First-principles data

Formula, Symmetry, Case, Theory, Result
V₈Mo, #139, "(101) surface, slab thickness = 5.6 Å", GGA-PBEsol, computed electronic band gap 0.00 eV
PtTeCl₂, #2, "isolated sheet, layer count 2", rev-vdW-DF2, E_vac − E_CBM 5.59 eV